Calculated properties

monoclinic Ga2S3 (Cc) was studied in DD-RSH-CAM with spin-orbit coupling, where its computed band gap equals 3.63 eV. In the lab, Ga2S3 (Cc) shows a band gap of 3.2 eV. Within r2SCAN+U, SrLa2O4 (R-3m) is found to have a bulk modulus of 109 GPa.